Simulation summary

When the neutral Ge vacancy in trigonal Mn4FeGe3 [P-31m, no. 162] (32-atom cell) is calculated with MS1, the density of states within about 0.4 eV of the Fermi energy is 0.470 states/eV per atom, the spin polarization near E_F is -27.62 %, the total magnetic moment per cell is 60.4 μ_B and the largest local magnetic moment (spin contribution) is 3.723 μ_B.
When In substituting for Al (next to 4 Al and 8 Ta) in Ta5Al3 [Cmmm] (1 in 12) is calculated with r²SCAN, the density of states within about 0.4 eV of the Fermi energy is 0.554 states/eV per atom.
When Cu3AlTe4 [P-43m] is calculated with r²SCAN, the density of states within about 0.4 eV of the Fermi energy is 0.501 states/eV per atom.
We ran HSEsol on In substituting for Ni in Ni3Si [Pm-3m] (1 in 24) and found that its density of states within about 0.4 eV of the Fermi energy is 0.267 states/eV per atom.
We ran PBEsol on orthorhombic ScNi2Pt2Au [Imm2, no. 44] and found that its density of states within about 0.4 eV of the Fermi energy is 0.854 states/eV per atom, its G_H is 84.55 GPa, its Young's modulus E in the Hill approximation is 222.3 GPa, its max. Γ phonon freq. (computed cell) is 339.4 cm⁻¹, its Poisson's ratio (Voigt–Reuss–Hill average) is 0.315 and its longitudinal wave speed c_L in a polycrystal is 4.707 km s⁻¹.
When Fe substituting for Ti in beta-Ti3Au [Pm-3n] (1 in 24) is calculated with r²SCAN (remark: doubtful: the cells may be in different spin or electronic states, so their differences needn't come from the stated change), the density of states within about 0.4 eV of the Fermi energy is 0.845 states/eV per atom.
We ran PBEsol on a Sr substitutional on Ca in orthorhombic CaIrInGa2Al [Pmma, no. 51] (1 in 4) and found that its density of states within about 0.4 eV of the Fermi energy is 0.273 states/eV per atom.
We ran r²SCAN on neutral interstitial S in rhombohedral Sc8P3Te3S [R-3m, no. 166] (30-atom cell) and found that its density of states within about 0.4 eV of the Fermi energy is 0.466 states/eV per atom.
When a neutral Al vacancy in CoAl2F9 [P-3m1] (36-atom cell) is calculated with PBEsol, the density of states within about 0.4 eV of the Fermi energy is 0.486 states/eV per atom, the spin polarization near E_F is -11.23 %, the total magnetic moment per cell is 13.05 μ_B and the largest local magnetic moment (spin contribution) is 3.066 μ_B.
We ran HISS on hexagonal Ti3Cu2In3 [P-62m, no. 189] and found that its density of states within about 0.4 eV of the Fermi energy is 0.373 states/eV per atom, its spin polarization near E_F is -1.33 % and its largest local magnetic moment (spin contribution) is 0.837 μ_B.
We ran HSE06 on a nanosheet of Ta3WSe8 and found that its density of states within about 0.4 eV of the Fermi energy is 0.307 states/eV per atom.
We ran r²SCAN on a neutral Ru vacancy in LaMnRuC2 [I-4m2] (25-atom cell) (remark: doubtful: the average over energy may be far from the value at the Fermi level itself, and can even change the other way) and found that its density of states within about 0.4 eV of the Fermi energy is 0.472 states/eV per atom.
When a Cd substitutional on Ag in cubic CaMgAgGa [F-43m, no. 216] (1 in 8) is calculated with PBEsol, the density of states within about 0.4 eV of the Fermi energy is 0.413 states/eV per atom.
We ran BEEF-vdW on Mg5HfAg4 [P4/mmm] and found that its density of states within about 0.4 eV of the Fermi energy is 0.451 states/eV per atom.
We ran mBEEF on a neutral P vacancy in In2GaP2As [P-3m1] (24-atom cell) and found that its density of states within about 0.4 eV of the Fermi energy is 0.336 states/eV per atom.
We ran r²SCAN on neutral antisite Se on the Ti sublattice (site 1 of 2) in hexagonal Ti4SnC2Se [P-6m2, no. 187] (32-atom cell) and found that its density of states within about 0.4 eV of the Fermi energy is 0.445 states/eV per atom.